DFT (PBE) gives a neutral Cu interstitial in AlAs in I-4m2 (under +1.5% of biaxial strain in the (001) plane, 32-atom cell, As-rich) a formation energy of 1.95 eV.
DFT (PBEsol) gives a neutral Pt vacancy in Pt2Si3 in P63/mmc (30-atom cell, Si-rich) a formation energy of 1.09 eV.
DFT (PBE) gives MoN<sub>2</sub>Ta in P6<sub>3</sub>/mmc, No. 194 a heat of formation of -0.77 eV per atom.
DFT (PBEsol) predicts that Ge substituting for In (Ge<sub>In</sub>) in CuF<sub>4</sub>In in C2/m, No. 12 (1/5 substitution) has a ΔE<sub>sub</sub> of 0.65 eV.